a tetragonal Hf3Te2(001)/TiO2(100) [P42/mnm] stack was studied in r2SCAN+rVV10, where its minimum interfacial distance equals 3.07 Å and its interface dipole potential step ΔV equals -1.38 eV.
P63/mmc NiAs(10-10) on Aea2 Si2CN4(100) was studied in r2SCAN+rVV10, where its minimum interfacial distance equals 1.92 Å and its interface dipole potential step ΔV equals -0.35 eV.
a tetragonal TiH2(101)/orthorhombic Ba2PdF6(111) stack was studied in r2SCAN+rVV10, where its minimum interfacial distance equals 1.87 Å and its interface dipole potential step ΔV equals 1.38 eV.
Fm-3m Cu(110) on F-43m LiAlGe(110) was studied in r2SCAN+rVV10, where its minimum interfacial distance equals 2.44 Å and its interface dipole potential step ΔV equals 0.79 eV.
Within r2SCAN+rVV10, C2/m Ni3Sn4(001) on C2/m Gd3BiO3(100) is found to have a minimum interfacial distance of 1.99 Å and an interface dipole potential step ΔV of 1.58 eV.
Within r2SCAN+rVV10, an anti-bixbyite Mg3P2(100)/tetragonal Si3Ge(110) [diamond structure (100)] stack is found to have a minimum interfacial distance of 2.21 Å and an interface dipole potential step ΔV of -0.77 eV.
a rutile RuO2(100)/monoclinic BaBiO3(111) stack was studied in r2SCAN+rVV10, where its minimum interfacial distance equals 1.90 Å and its interface dipole potential step ΔV equals 1.00 eV.
Pm-3m ScAl3(110) on I41/amd ScVO4(101) was studied in r2SCAN+rVV10, where its minimum interfacial distance equals 1.86 Å and its interface dipole potential step ΔV equals 0.08 eV.